Computed values

According to r2SCAN+rVV10, trigonal Nb2WSe2Te4 (#156) has a density of electronic states g(E) within roughly 0.4 eV on either side of the Fermi level of 0.586 states/eV per atom.
At the optPBE-vdW level, an antimony dopant on a phosphorus site (Sb_{P}) in rhombohedral Sc2PAs (#166) (1 of 13 replaced) shows a density of electronic states g(E) within roughly 0.4 eV on either side of the Fermi level of 0.155 states/eV per atom.
At the HSE06 level, triclinic W2NCl8 (#2) shows a density of electronic states g(E) within roughly 0.4 eV on either side of the Fermi level of 0.254 states/eV per atom.
At the r2SCAN level, an iron dopant on a palladium site (Fe_{Pd}) in rhombohedral Mg3Pd3In (#166) (1 of 12 replaced) shows a density of electronic states g(E) within roughly 0.4 eV on either side of the Fermi level of 0.362 states/eV per atom, a spin polarization near the Fermi level of -4.49 %, a net spin magnetic moment per cell of 2.563 μB and a largest on-site spin moment of 2.840 μB.
According to HSE06, the neutral niobium self-interstitial (Nb_{i}) in rhombohedral Ti2TaNbC3 (#160) (28-atom supercell) (remark: doubtful: the cell, or its vacuum, may be too small for this result) has a density of electronic states g(E) within roughly 0.4 eV on either side of the Fermi level of 0.304 states/eV per atom.
At the HSE06 level, a manganese dopant on a nickel site (Mn_{Ni}) in tetragonal NbNi2Zn3 (#123) (1 of 8 replaced) (remark: doubtful: the cell isn't fully relaxed) shows a density of electronic states g(E) within roughly 0.4 eV on either side of the Fermi level of 0.301 states/eV per atom, a spin polarization near the Fermi level of 7.15 %, a net spin magnetic moment per cell of 7.982 μB and a largest on-site spin moment of 4.312 μB.
At the PBEsol level, Ti substituting for In in PdIn (Pm-3m) (1 in 16) shows a density of electronic states g(E) within roughly 0.4 eV on either side of the Fermi level of 0.456 states/eV per atom.
At the r2SCAN+rVV10 level, hexagonal MoReSn2S8 (#187) shows a density of electronic states g(E) within roughly 0.4 eV on either side of the Fermi level of 0.223 states/eV per atom.
According to PBEsol, triclinic Zn2GaMg (#2) has a density of electronic states g(E) within roughly 0.4 eV on either side of the Fermi level of 0.326 states/eV per atom.
At the PBEsol level, a platinum dopant on a nickel site (Pt_{Ni}) (site 3 of 4) in tetragonal PdNi7 (#123) (3.57% Pt-doped) shows a density of electronic states g(E) within roughly 0.4 eV on either side of the Fermi level of 1.503 states/eV per atom, a spin polarization near the Fermi level of -61.69 %, a net spin magnetic moment per cell of 18.39 μB and a largest on-site spin moment of 0.733 μB.
According to HSE12, monoclinic Sr3Ag8In3 (#12) has a density of electronic states g(E) within roughly 0.4 eV on either side of the Fermi level of 0.378 states/eV per atom.
At the r2SCAN+SOC level, a substitutional zirconium atom (Zr_{Cr}) (12-fold site) in delta-chromium metal (1 of 32 replaced) shows a density of electronic states g(E) within roughly 0.4 eV on either side of the Fermi level of 0.808 states/eV per atom.
According to PBEsol, a neutral gallium vacancy (V_{Ga}) in tetragonal Ag9Ga2Sn (#123) (24-atom supercell) (remark: doubtful) has a density of electronic states g(E) within roughly 0.4 eV on either side of the Fermi level of 0.326 states/eV per atom.
According to rSCAN, Mg3Y3PtCu2 (P-62m) has a density of electronic states g(E) within roughly 0.4 eV on either side of the Fermi level of 0.859 states/eV per atom.
According to PBEsol, a copper dopant on a magnesium site (Cu_{Mg}) in trigonal Mg2ScPd2 (#164) (1 of 12 replaced) has a density of electronic states g(E) within roughly 0.4 eV on either side of the Fermi level of 0.534 states/eV per atom.
At the r2SCAN+rVV10 level, a neutral Mn-on-Sr antisite (site 3 of 3) in Sr3Mn2FeO9 (P3m1) (45-atom cell) shows a density of electronic states g(E) within roughly 0.4 eV on either side of the Fermi level of 0.148 states/eV per atom, a spin polarization near the Fermi level of 65.95 %, a net spin magnetic moment per cell of 17 μB and a largest on-site spin moment of 3.641 μB.
According to PBEsol, tetragonal Ta2Pt9In (#123) has a density of electronic states g(E) within roughly 0.4 eV on either side of the Fermi level of 0.642 states/eV per atom.
At the LDA level, an indium dopant on a tin site (In_{Sn}) in hexagonal Cu3Sn2Bi (#194) (1 of 12 replaced) shows a density of electronic states g(E) within roughly 0.4 eV on either side of the Fermi level of 0.383 states/eV per atom.
According to r2SCAN+rVV10, CsCl-type RhIn (Pm-3m) has a density of electronic states g(E) within roughly 0.4 eV on either side of the Fermi level of 0.477 states/eV per atom.
At the N12 level, a neutral cobalt antisite on the germanium site (Co_{Ge}) in tetragonal LaCoIrGe2 (#119) (25-atom supercell) shows a density of electronic states g(E) within roughly 0.4 eV on either side of the Fermi level of 0.743 states/eV per atom, a spin polarization near the Fermi level of -8.42 %, a net spin magnetic moment per cell of 0.908 μB and a largest on-site spin moment of 0.838 μB.
At the PBEsol level, orthorhombic InPd4BiSb2 (#44) shows a density of electronic states g(E) within roughly 0.4 eV on either side of the Fermi level of 0.475 states/eV per atom, a VRH shear modulus G of 25.48 GPa, an E_Hill of 71.24 GPa, a largest normal-mode wavenumber at the simulation cell's Brillouin-zone center of 200.0 cm-1, a ΔH_mix relative to InPd4Sb3 (Imm2) and InPd4Bi3 (Imm2) of 6.440 meV atom⁻¹ and a Hill-averaged Poisson ratio of 0.398.
At the HSE06 level, Sc2Fe3Ir (P63/mmc) (remark: doubtful: the run may have ended in a false, metastable or unconverged electronic or spin state) shows a density of electronic states g(E) within roughly 0.4 eV on either side of the Fermi level of 0.409 states/eV per atom and a largest on-site spin moment of 3.184 μB.
At the r2SCAN level, tetragonal Hf3Sc3Mn2Ru4 (#139) shows a density of electronic states g(E) within roughly 0.4 eV on either side of the Fermi level of 0.579 states/eV per atom, a spin polarization near the Fermi level of -49.43 % and a largest on-site spin moment of 3.065 μB.
At the r2SCAN+rVV10 level, rhombohedral HfNbV2C4 (#160) shows a density of electronic states g(E) within roughly 0.4 eV on either side of the Fermi level of 0.390 states/eV per atom.
At the SG4 level, a neutral Ga-on-Sc antisite (next to 3 C) in Sc4Ga2CN (P-3m1) (32-atom cell) shows a density of electronic states g(E) within roughly 0.4 eV on either side of the Fermi level of 0.533 states/eV per atom.
At the r2SCAN level, monoclinic WMo3P6SbAs (#8) shows a density of electronic states g(E) within roughly 0.4 eV on either side of the Fermi level of 0.194 states/eV per atom, a VRH shear modulus G of 120.2 GPa, an E_Hill of 291.6 GPa, a ΔH_mix relative to WMo3P6As2 (Cm) and WMo3P6Sb2 (Cm) of 2.717 meV atom⁻¹, a Hill-averaged Poisson ratio of 0.212 and a longitudinal sound speed in the polycrystalline material of 6.646 km s⁻¹.
At the r2SCAN+rVV10 level, trigonal Ni5AgIn9 (#157) shows a density of electronic states g(E) within roughly 0.4 eV on either side of the Fermi level of 0.287 states/eV per atom.
At the r2SCAN+rVV10 level, A15 V3Pd (#223) shows a density of electronic states g(E) within roughly 0.4 eV on either side of the Fermi level of 1.251 states/eV per atom.
According to SCAN+rVV10, Ca2LaPt2 (I4/mmm) has a density of electronic states g(E) within roughly 0.4 eV on either side of the Fermi level of 0.575 states/eV per atom.
At the N12 level, a neutral Ag-on-Sn antisite (site 2 of 3) in La2AgAu3Sn4 (P-4m2) (30-atom cell) shows a density of electronic states g(E) within roughly 0.4 eV on either side of the Fermi level of 0.486 states/eV per atom.
According to r2SCAN, hexagonal TiCo6Sn6 (#191) has a density of electronic states g(E) within roughly 0.4 eV on either side of the Fermi level of 0.685 states/eV per atom, a spin polarization near the Fermi level of -54.02 % and a largest on-site spin moment of 1.320 μB.
At the PBEsol level, a gallium dopant on an arsenic site (Ga_{As}) in trigonal Hf4Bi2SbAs (#164) (1 of 4 replaced) shows a density of electronic states g(E) within roughly 0.4 eV on either side of the Fermi level of 0.392 states/eV per atom.